- MgScRhPt (space group P-42m): LAK (remark: doubtful: it includes the strain energy of another functional's geometry) ΔHf -1.01 eV atom⁻¹
- Ag2InGaTe4 (space group I-42m): r²SCAN c33 58.95 GPa, c44 21.26 GPa, isotropic Poisson ratio (VRH) 0.342, polycrystalline longitudinal elastic wave velocity vl 3.341 km/s, transverse acoustic velocity vT in polycrystalline form 1.639 km/s, Debye temperature from elastic constants 172.1 K